We ran r²SCAN on LiSnF5 (C2/c) and found that its calculated density is 3.68 g/cm^3, its formation energy ΔEcp relative to the most competing phases is 8 meV/atom and its cohesive energy is 4.17 eV atom⁻¹.
We ran r²SCAN+rVV10 on rhombohedral Mg3Al2Se6 (R-3m) and found that its calculated density is 4.01 g/cm^3, its formation energy ΔEcp relative to the most competing phases is 14 meV/atom and its cohesive energy is 3.90 eV atom⁻¹.